Calculated properties

crystal & symmetry & system & method & result \\
\hline
FeZnSn$_2$O$_6$ & #146 & neutral O vacancy (site 1 of 2), 40-atom cell & r2SCAN meta-GGA & total spin moment m$_s$ of the cell 16.03 μ_B; largest atomic spin magnetic moment 3.511 μ_B \\
AgPb$_2$ClBr$_4$ & #12 & (100) surface plane, 17.8 Å film & MS1 & electron affinity χ 4.15 eV \\
Sc2HfCu & P4/mmm & - & DFT (PBEsol) & N(E) within ~0.2 eV of E$_F$ 1.055 states/eV per atom; mean Fermi speed 2.810 10⁵ m/s; G$_{VRH}$ 43.90 GPa; E$_{VRH}$ 112.7 GPa; c$_{11}$ 154.0 GPa; c$_{12}$ 42.62 GPa \\
SnGeSeTe & #6 & - & r2SCAN+rVV10 & average layer-to-layer distance 11.54 Å \\
NbPd$_4$ & #87 & neutral Pd vacancy, 40-atom cell & HSE06 hybrid DFT & N(E) within ~0.4 eV of E$_F$ 0.520 states/eV per atom \\
chalcopyrite CdSiP$_2$ & - & Bi replacing Cd, 1 in 10 & PET-OMat-S (machine-learned potential) & substitution energy E$_{sub}$ 1.88 eV \\
MgRhCu$_2$ & #123 & neutral Cu antisite on the Rh site, 32-atom cell & DFT-LDA & N(E) within ~0.4 eV of E$_F$ 0.420 states/eV per atom \\
Pd$_4$Zn$_2$SnGe & #123 & neutral Pd vacancy, 32-atom cell, from the pure elements & DFT (PBEsol) & E$_f$ 1.04 eV \\
W$_2$MoS$_6$ & #8 & 2D slab, 1 layer & r2SCAN+D3(BJ) & electron affinity χ 4.17 eV \\
BaIn & #63 & (001) surface plane, 11.0 Å film & r2SCAN meta-GGA & N(E) within ~0.2 eV of E$_F$ 0.908 states/eV per atom \\
Cd$_4$Zn$_3$S$_5$Te$_2$ & #160 & neutral Te antisite on the Zn site (site 2 of 3), 42-atom cell & r2SCAN meta-GGA & mean outward relaxation of the nearest neighbours around the defect 0.347 Å; largest displacement of a host atom 0.500 Å \\
Zr10AlSn5 & C2 & middle pair & r2SCAN meta-GGA & minimum Al–Al separation 4.408 Å \\